gaseous HfF(NMe2)2 (name: bis(dimethylamido)fluorohafnium) was studied in binary-encounter-Bethe (BEB) theory on G0W0 levels//ωB97X-D3(BJ) (remark: not checked against measurements), where its electron-impact total ionization cross section (TICS) at 50 eV equals 22.1 Å², its electron-impact total ionization cross section (TICS) at 70 eV equals 23.4 Å², its electron-impact total ionization cross section (TICS) at 100 eV equals 22.8 Å², its electron-impact total ionization cross section (TICS) at 200 eV equals 18.3 Å², its electron-impact total ionization cross section (TICS) at 500 eV equals 10.8 Å² and its electron-impact total ionization cross section (TICS) at 1000 eV equals 6.57 Å².